DFT results

Calculations on one Cl atom captured by the C monovacancy in cubic NbC [Fm-3m] with RPBE on rescaled r²SCAN geometries (remark: not checked against measurements; the small cell strains the interstitial, raising its energy) yield a log₁₀(N_vac/N_host) for a trapped Cl fraction of 0.5 at T = 100 °C of -59.7, a log₁₀(N_vac/N_host) for a trapped Cl fraction of 0.5 at T = 400 °C of -32.5 and a log₁₀(N_vac/N_host) for a trapped Cl fraction of 0.5 at T = 800 °C of -19.9.